With r²SCAN, we obtain for CoSi2 (space group Fm-3m) (fluorite-type structure, in uniaxial strain normal to (111), lateral lattice held) (remark: not checked against measurements; in r2SCAN an instability sets in before the peak) an ideal strength divided by the uniaxial-strain modulus of 0.117.